{"compound": "am-InGaZnO₄", "system": "O atom (bonded to 4 In at 2.12 to 2.30 Å), quenched sample no. 8, free of defects", "method": "HSE06 on r²SCAN geometries", "remark": "such values missed their lab check; a learned potential made the glass", "¹⁷O C_Q [MHz]": -1.26}
{"compound": "non-crystalline In–Ga–Zn oxide with [In]:[Ga]:[Zn] = 2:1:1", "system": "O atom (bonded to 2 Ga and 2 Zn at 1.85 to 2.12 Å), quenched sample no. 7, free of defects", "method": "LAK on r²SCAN geometries", "remark": "such values missed their lab check; a learned potential made the glass", "¹⁷O C_Q [MHz]": -3.07}